Computed values

LiAg4Cu (Amm2) | HISS (remark: doubtful: the cell and its end members may not have kept one structure) | energy of mixing from Ag5Cu and Li5Cu in the Amm2 structure -61.25 meV/atom